First-principles data

| crystal | symmetry | method | result |
|---|---|---|---|
| Cs2SrN12 | #63 | r²SCAN | ΔE_hull 30 meV atom⁻¹; E_coh 4.25 eV atom⁻¹; ρ_calc 3.18 g/cm3 |
| CdPbOF2 | #63 | r²SCAN+rVV10 shifted to the HSE06 gap | threshold energy for direct absorption of 1 per micrometer 3.75 eV; theoretical absorption onset energy minus bandgap 0.58 eV; threshold energy for direct absorption of 10 per micrometer 4.83 eV; absorption coefficient at 589 nm from direct transitions 0.00 per μm; η_max of an ideal 0.5 μm thick solar cell (direct transitions only) 0.6 % |